First-principles data

ordered Mg₀.₅Cd₀.₅SnSb₂ in I4̄ was studied in DFT-HSE06, where its calculated lowest direct band-gap energy E_dir equals 0.586 eV and its harmonic mean of the directional hole effective masses equals 0.100 mₑ.

Within DD-PBE0, CsInS₂ in R3̄m is found to have a calculated lowest direct band-gap energy E_dir of 3.251 eV.